We ran rev-vdW-DF2 on SiHF2 adsorbed on Ru(0001) and found that its shortest bond from adsorbate Si to surface Ru is 2.37 Å, its shortest bond from adsorbate H to surface Ru is 1.68 Å, its longest F-Si bond length within the adsorbate is 1.62 Å and its Si-H bond length within the adsorbate is 1.88 Å.